isolated Cu adatom at an Ta-alloyed A-type step edge on Cu(111) (Ta in alternate edge sites) by transition-state theory on PBEsol with r2SCAN+rVV10's prefactor (remark: the same calculation in r2SCAN+rVV10 missed its lab check on barriers; the added element's arrangement is assumed) => rate constant k(25 °C) per path for hops along the step's lower edge 1.6e+06 s⁻¹, rate constant k(100 °C) per path for hops along the step's lower edge 3e+07 s⁻¹, rate constant k(250 °C) per path for hops along the step's lower edge 8.5e+08 s⁻¹, rate constant k(400 °C) per path for hops along the step's lower edge 5.5e+09 s⁻¹